With DFT-HSE06, we obtain for C_P (next to 6 Ti) in HfTi3As2P2 [P3m1, trigonal] (on 1 of 8 sublattice sites) a mean density of states in a window of roughly ±0.4 eV centred on E_F of 0.291 states/eV per atom.

With DFT-r2SCAN, we obtain for Cu_Mg (12-fold site) in Mg6ZnIn2 [P-62m, hexagonal] (on 1 of 18 sublattice sites) an energy of substitution of 0.50 eV.

With DFT-r2SCAN, we obtain for a neutral O interstitial in ScHf2Mn9 [C2/m] (36-atom cell, from the pure elements) (remark: doubtful: the cell may not be fully relaxed) an E_form of -2.72 eV.

With HSE03, we obtain for Ti3V2CN4 [I4mm, tetragonal] a mean density of states in a window of roughly ±0.4 eV centred on E_F of 0.398 states/eV per atom.

Calculations on ZrCd [P4/nmm, tetragonal] with DFT-r2SCAN yield an a-axis length of 3.113 Å, a unit-cell parameter c of 9.008 Å, a ρ_calc of 7.748 g/cm^3, a mean nearest-neighbour distance of 3.088 Å and a minimum nearest-neighbour distance of 3.064 Å. Experimentally, it has a = 3.124, c = 8.75 Å (B11).

With DFT-HSE06, we obtain for the LaInOSe2(100) surface [P4/nmm, tetragonal] (film 8.2 angstroms in thickness) a VBM depth below vacuum of 5.22 eV.

Calculations on Cd6S5Se [Cm, monoclinic] with DFT-r2SCAN yield a hole effective mass (harmonic mean over directions) of 0.403 m_0.

Calculations on Au_Ag in AgGa6Sn [P4/mmm, tetragonal] (on 1 of 4 sublattice sites) with r²SCAN+SOC yield an energy of substitution of -0.30 eV.